| Compound | Symmetry | System | Functional | Remark | Result |
|---|---|---|---|---|---|
| substitutional F at the O site in a-InGaZnO with In:Ga:Zn = 4:2:3 | - | relative to half a molecule each of F2 and O2, electron chemical potential at the CBM, O site originally bonded to In at 2.07, 2.10 and 2.17 Å | HSE06 (relaxed in HSE06) | a learned potential made the glass; not checked against measurements; one site in one model; the ion has left its site, so it's more like an interstitial near a neutral vacancy | defect formation energy, q = -1 0.17 eV |
| the reaction RuCp2(g) + 1/3 Si3H8(g) → RuSi(s) + 2 CpH(g) + 1/3 H2(g) | - | - | RPBE//rev-vdW-DF2 | this method missed its lab check, putting depositions too far uphill | E_elec(products) − E_elec(reactants) -1.27 eV; Gibbs reaction energy at 200 °C, all gases at 1 bar each -1.94 eV; Gibbs reaction energy at 300 °C, all gases at 1 bar each -2.09 eV; Gibbs reaction energy at 400 °C, all gases at 1 bar each -2.24 eV |
| rhombohedral perovskite LaAlO3 | - | Cl substituting for O | DD-RSH-CAM | a further charge may be stable; this method missed its lab check | highest stable charge q 1 e; lowest stable defect charge state 0.00 e |
| single ruthenium adatom on Cu(111) whose surface layer is a quarter Bi | - | - | transition-state theory on RPBE with r2SCAN+rVV10's prefactor | not checked against measurements; the adatom is metastable, as it's lower once it enters or rearranges the surface; functionals disagree on its spin; the added element's arrangement is assumed; the prefactor is assumed, and may be tenfold off | adatom-surface atom exchange rate per path at 25 °C 0.094 s⁻¹; adatom-surface atom exchange rate per path at 100 °C 47 s⁻¹; adatom-surface atom exchange rate per path at 250 °C 57000 s⁻¹; adatom-surface atom exchange rate per path at 400 °C 2.9e+06 s⁻¹ |
| gaseous AsH2Et⁺ | - | doublet, cation of: ethylarsine | ωB97X-D3(BJ) | - | As–H distance (center to ligand) 1.498 angstrom; As–C distance (center to ligand) 1.931 angstrom; C–As–H angle 112 deg; angle subtended at As by two H atoms 107 deg |
| Mo | Im-3m, no. 229 | randomly distributed Al_Mo substitutional defects, mean over directions with stationary atoms, 3.0 defects for every 100 sites of the host lattice | PBEsol + Kubo-Greenwood | not checked against measurements | ρ0 17.5 uOhm cm; residual electrical resistivity normalized by defect concentration 5.8 μΩ cm per % of sites |
| atomic O adsorbed on amorphous Si2N2O with 1.7 NH2, 3.4 OH and 3.4 NH per nm² | - | adsorbate density 0.85 nm^-2 | RPBE-D3//r2SCAN+rVV10 | not checked against measurements; one small patch, and a learned potential made the glass; the surface is metastable, as it has a lower form; a bond of the surface opens | ΔE_ads (negative means binding) -3.20 eV; adsorption energy relative to ½ O2 -0.31 eV |
| Al0.25Ga0.75N capped with Si3N4 on its polar surfaces | - | N atom (bonded to 1 N at 1.61 Å and 2 Si at 1.69 to 1.78 Å; 0.0 Å from the defect's centre; 3.5 Å into the amorphous Si3N4 from the interface at the metal face (0001) of Al0.25Ga0.75N) at an N dangling bond (backed by two Si) (charge +1; 3.5 Å into the amorphous Si3N4 from the interface at the metal face (0001) of Al0.25Ga0.75N) in a stack | HSE06 ΔSCF | atoms' shifts narrowly missed their lab check; one small model of the interface | N 1s CLS vs. the same atom with the defect absent 1.33 eV |
| gaseous Mo(acac)⁻ | - | quintet, anion of: (acetylacetonato)molybdenum | B2GP-PLYP-D3(BJ)//ωB97X-D3(BJ) | a ground state's spin is unsure | spin-state electronic energy gap (septet minus quintet) 0.03 eV |
| alpha-Al2O3 | - | O self-interstitial, spin state with total moment 2 μB for defect charge +2 and 1 μB for defect charge +1 | HSE06 + one-dimensional multiphonon theory | the same atoms are lower as another defect; the spin is unsure; such values missed their lab check badly, and real capture can be far faster | direct MPE hole capture cross section at 300 K (initial charge +1) 1.8e-22 cm²; direct MPE hole capture cross section at 450 K (initial charge +1) 4.5e-21 cm²; hole trapping coefficient at 300 K via direct multiphonon emission, trap charge state +1 prior to capture 1.5e-15 cm³/s; local Arrhenius activation energy of the cross-section for capturing a hole at charge +1, near 300 K 0.22 eV |
| reaction Ti(N(CH3)2)* → Ti* + N(CH3)2* on Si-terminated TiSi(210) (axes b < c < a) | - | - | rev-vdW-DF2 | this method puts whole depositions too far uphill | reaction energy E_rxn, non-interacting separate adsorbates 0.88 eV |
| amorphous InGaZnO4 of low density (4.75 g/cm³) | - | O atom (neighbours Ga at 1.83 Å (which has 4 O), In at 2.08 Å (5 O), Zn at 2.29 Å (5 O); 3.76 Å from the defect) at an O vacancy holding one H (charge -1; as H on metal; the missing O was bonded to 3 In; nearest metals In at 2.0 Å, In at 2.6 Å, In at 2.9 Å, Zn at 3.1 Å and In at 3.6 Å) | r²SCAN | such values missed their lab check; a learned potential made the glass; metals trap two of the electrons, and in HSE06 such forms are almost never as stable as charge +1; the sign means little, as η is near 1 | C_Q(¹⁷O) -4.41 MHz; electric field gradient asymmetry parameter 0.95 |
| Si(111), with one H on each top Si atom | - | etch step (*Si)3Si• + NF3(g) → (*Si)3SiF + NF2(g) (the dangling bond taking F from NF3), 1.15 nm² cell | r2SCAN+rVV10 | its k-points omit Γ, so the gap may be too wide | pre-reaction highest occupied energy level of the slab with respect to vacuum -5.06 eV; slab LUMO energy vs. vacuum before the reaction step -3.96 eV; highest occupied eigenvalue of the reacted slab, referenced to the vacuum level, with no gas-phase products present -5.25 eV |
| gaseous SiHFClI | - | name: chlorofluoroiodosilane | r2SCAN-D4//ωB97X-D3(BJ) | this method's mean absolute error is over its lab check's limit | ionisation energy (vertical) 10.09 eV |
| Li2Pd3B | P4332, no. 212 | crystal structure from r2SCAN | LAK + Boltzmann transport with a constant mean free path | the same calculation in r2SCAN missed its lab check | apparent carrier density 1/(e·abs(⟨RH⟩)) at 295 K 0.931 ×10²² cm⁻³; ratio of Hall mobility to mean free path (in nm) at 295 K 2.80 cm²/Vs |
| gaseous [Sc(SiH3)3]2 | - | - | PBE0-D3(BJ) | - | shortest Sc–Si bond distance between the central atom and a ligand 2.723 angstrom; longest Sc-Si bond length, centre to ligand 2.824 angstrom; partial charge on the central Sc from IAO population analysis 0.95 e; atoms-in-molecules (AIM) charge of the central Sc atom 1.65 e; distance between the two central atoms 2.905 angstrom |